* Fr$_{3}$LuF$_{6}$ (space group #87), $\mathrm{V_{Fr}}$[0] center (8-fold site), 30 atoms/cell: r2SCANh calculated widest DOS gap near the Fermi level E$_{F}$ 6.745 eV, calculated HOMO-LUMO energy gap ΔE$_{HL}$ 0.000 eV, net spin magnetic moment per cell 1 Bohr magnetons, maximum local spin moment 0.139 Bohr magnetons
* CrPd$_{4}$ (space group #87), (001) surface, slab thickness = 3.9 Å: r2SCAN+rVV10 (remark: not the ground state) calculated bandgap energy 0.00 eV
* Ru$_{2}$Co (space group #187), (11$\bar{2}$0) surface, slab thickness = 6.6 Å: r2SCAN+rVV10 electronic DOS in a window of about ±0.2 eV centered on the Fermi energy 1.042 states/eV per atom, spin polarisation of the electronic states near the Fermi level 2.02 %, maximum local spin moment 2.135 Bohr magnetons
* K$_{2}$CdSnS$_{4}$ (space group #82), (100) surface, slab thickness = 18.1 Å: DFT-PBEsol conduction band minimum below the vacuum level 4.03 eV
* Zr$_{3}$O$_{2}$, (10$\bar{1}$1)-oriented slab, ~12 Å thick, outermost Zr replaced by Hf: hybrid DFT (HSE06) calculated bandgap energy 0.00 eV
* stannite Ag$_{2}$CdGeSe$_{4}$: r2SCAN+D3(BJ) (remark: doubtful: it includes the strain energy of another functional's geometry) heat of formation -0.34 eV per atom
* Zr$_{4}$TiC$_{5}$ (space group #166), $\mathrm{N_{i}}$[0] center, 30 atoms/cell: DFT (r2SCAN) electronic DOS in a window of about ±0.4 eV centered on the Fermi energy 0.162 states/eV per atom
* LiLaPtSn (space group #216), $\mathrm{Pd_{Pt}}$ center, 1 of 8 replaced: hybrid DFT (HSE06) calculated widest DOS gap near the Fermi level E$_{F}$ 0.836 eV, calculated HOMO-LUMO energy gap ΔE$_{HL}$ 0.836 eV
* Zr$_{3}$AlC$_{2}$ MAX phase, $\mathrm{Y_{Zr}}$ center (6-fold site), 1 of 18 replaced: r2SCAN-L (remark: doubtful: it includes the strain energy of another functional's geometry) substitution energy E$_{sub}$ 1.31 eV
* La5AuSn2 (space group Pbam), Sb substituting for Sn, 25% Sb: WC electronic DOS in a window of about ±0.4 eV centered on the Fermi energy 1.102 states/eV per atom
* TiNbCo$_{2}$Al$_{2}$ (space group #6): AM05 electronic DOS in a window of about ±0.4 eV centered on the Fermi energy 0.694 states/eV per atom
* Ba$_{2}$ZnNAs (space group #11), $\mathrm{Cu_{Zn}}$ center, 1 of 8 replaced: DFT-PBEsol (remark: doubtful) substitution energy E$_{sub}$ 0.83 eV
* MgZnO$_{2}$ (space group #141), (001) surface, slab thickness = 10.6 Å: DFT (r2SCAN) specific surface energy 0.94 J m⁻²
* Y$_{2}$Sc$_{2}$CSb$_{2}$ (space group #139), $\mathrm{V_{C}}$[0] center, 35 atoms/cell: hybrid DFT (HSE06) electronic DOS in a window of about ±0.4 eV centered on the Fermi energy 0.694 states/eV per atom
* RuPtO$_{4}$ (space group #14), $\mathrm{N_{i}}$[0] center, 24-atom supercell, elemental reference states: OFR2 (remark: doubtful: it includes the strain energy of another functional's geometry) defect formation enthalpy ΔH$_{f}$ 3.13 eV
* Ag$_{2}$HgGeSe$_{4}$ (space group #121), (100) surface, slab thickness = 11.8 Å: r2SCAN+D3(BJ) specific surface energy 0.54 J m⁻²